PBEsol run on cubic EuTiO3, in the LaTiO3 lattice finished: mean distance to the nearest neighbour = 2.115 Å, mean distance from the Eu site to its 12 nearest neighbours = 2.763 Å
rev-vdW-DF2 run on HfSn2Se6 [P-3m1], on the lattice of HfPt2Se6 finished: mean distance to the nearest neighbour = 2.673 Å, mean distance from the Sn site to its 6 nearest neighbours = 2.685 Å
PBE run on TaV2MoCN3 [P3m1, trigonal], biaxially strained by +2.4% in the (0001) plane, cell otherwise fixed finished: mean distance to the nearest neighbour = 2.152 Å, shortest distance from Mo to its first shell of neighbours = 2.193 Å, longest distance from Mo to its first shell of neighbours = 2.229 Å
PBEsol run on chalcopyrite CuGaSe2, uniaxial [110] strain of +3%, laterally clamped finished: mean distance to the nearest neighbour = 2.414 Å, shortest distance from Se to its first shell of neighbours = 2.402 Å, longest distance from Se to its first shell of neighbours = 2.465 Å